Simulation summary

[DFT-HSE06] MgHfCu4 [F-43m], Co substituting for Cu, 1 in 16: density of states within about 0.4 eV of the Fermi energy = 0.395 states/eV per atom